Formula & Symmetry & Functional & Result \\
\hline
GeSn$_{3}$Te$_{4}$ & R3m, no. 160 & r2SCAN+rVV10 & bulk modulus 37 GPa \\
Ca7Tl3N2 & Cmmm & r2SCAN & closest Ca–N contact distance 2.32 Å; closest Tl–Tl contact distance 3.27 Å; closest Ca–Tl contact distance 3.41 Å \\
AuPd$_{7}$Se$_{2}$ & I4/mmm, no. 139 & r2SCAN & formation energy per atom -0.1 eV atom⁻¹ \\
BiInS$_{2}$ & R-3m, no. 166 & r2SCAN+rVV10 & interband imaginary permittivity ε″ at 0.5 eV 0.00; interband imaginary permittivity ε″ at 0.75 eV 0.00; interband imaginary permittivity ε″ at 1 eV 0.00; interband imaginary permittivity ε″ at 1.25 eV 0.10; interband imaginary permittivity ε″ at 1.5 eV 0.51; interband imaginary permittivity ε″ at 2 eV 4.4 \\
AuPdZr & I4mm, no. 107 & r2SCAN & dip position in the reflection spectrum 410 nm; R at the reflectance dip 39 % \\
BiBr$_{6}$CuK & C2, no. 5 & r2SCAN+rVV10 & energy separation to the next valence band of the same spin 0.01 eV \\
B$_{20}$Na$_{3}$ & Cmmm, no. 65 & r2SCAN & g(E$_{F}$) 0.083 per eV per atom \\
Ga$_{3}$MnZr$_{4}$ & Pmm2, no. 25 & r2SCAN & calculated VBM–CBM gap 0.0 eV \\